First-principles data

r²SCAN + SOC gives SrLaAgS$_{3}$ (space group P2$_{1}$/m) an electronic band gap at the r2SCAN+SOC level of 1.79 eV.